Simulation summary

[DFT (LDA)] Hf6Re2WPt3 (Cmmm, #65) (remark: doubtful: it includes the strain energy of another functional's geometry): energy of mixing from Hf2RePt and Hf2WPt in the P4/mmm structure = -5.282 meV/atom